First-principles data

## diamond cubic Si (Fd3̄m), complex of a substitutional Zn impurity and Co at an interstitial site (Zn_Si–Coᵢ), charge 0, spin 1/2, about Cs symmetry, nucleus: Si with 4 Si at 2.36 to 2.39 Å and 1 Co at 2.84 Å, 2.84 Å from the atom with the most spin
r²SCAN on HSE06 geometries results
remark: the ground state is unsure; may be spin-contaminated; the isotropic part lacks core polarization
²⁹Si isotropic hyperfine coupling constant: -19.9 MHz
axial component b of the ²⁹Si hyperfine tensor (A∥ = a + 2b): -1.67 MHz

## β-SiC, Sc at the Si position (Sc_Si), 3C polytype, charge 0, spin 1/2, about C3v symmetry, nucleus: Si with 4 C at 1.88 Å, 4.53 Å from the atom with the most spin, mean of 3 alike
DD-PBE0 on HSE06 geometries results
remark: the isotropic part lacks core polarization
²⁹Si isotropic hyperfine coupling constant: -3.31 MHz
axial component b of the ²⁹Si hyperfine tensor (A∥ = a + 2b): -1.80 MHz